{"compound": "sapphire (aluminium oxide)", "system": "Y-for-Al substitution adjacent to interstitial H (Y_Al–Hᵢ), charge +1, atom: Al with 6 O at 1.78 to 2.19 Å, 2.1 Å from the defect", "method": "DFT (r2SCAN)", "ground-state partial charge on aluminum from Bader analysis [e]": 2.50, "defect-induced change in the Bader charge on aluminum [e]": -0.01}